Computed values

Si, Zn_Si–Fe_i complex, charge -1, spin 3/2, about C3v symmetry, nucleus: Si with 4 Si at 2.35 to 2.39 Å and 1 Fe at 2.80 Å, 2.8 Å from the atom with the most spin, mean of 3 alike
functional: PBEsol on HSE06 geometries
remark: the isotropic part lacks core polarization
isotropic hyperfine interaction with the ²⁹Si nucleus: -6.81 MHz
b(²⁹Si) (A∥ = a + 2b): 0.56 MHz

low quartz (SiO2), V_O–V_O complex, charge -1, spin 1/2, about C2 symmetry, nucleus: Si with 2 O at 1.68 Å and 2 Si at 2.53 Å, with the most spin
functional: PBEsol on HSE06 geometries
remark: the isotropic part lacks core polarization
isotropic hyperfine interaction with the ²⁹Si nucleus: -565 MHz
b(²⁹Si) (A∥ = a + 2b): -27.0 MHz

4H-SiC in No. 186, Ni_i, 4H polytype, charge +1, spin 1/2, about Cs symmetry, nucleus: Si with 4 C at 1.85 to 1.89 Å, 3.74 Å from the atom with the most spin
functional: HSE06
remark: the isotropic part lacks core polarization
isotropic hyperfine interaction with the ²⁹Si nucleus: 8.45 MHz
b(²⁹Si) (A∥ = a + 2b): 0.21 MHz

β-Si3N4 in No. 176, Ti_Si, charge -2, spin 1, about Cs symmetry, nucleus: Si with 4 N at 1.64 to 1.74 Å, 3.17 Å from the atom with the most spin
functional: DD-PBE0 on HSE06 geometries
remark: the isotropic part lacks core polarization
isotropic hyperfine interaction with the ²⁹Si nucleus: -11.5 MHz
b(²⁹Si) (A∥ = a + 2b): -0.79 MHz